First-principles data

At the optB88-vdW level, AlY3N4 (Cm, No. 8) shows a computed band gap of 1.8 eV. According to TPSS, Si8CGe7 (Amm2, No. 38) has a computed band gap of 0.0 eV.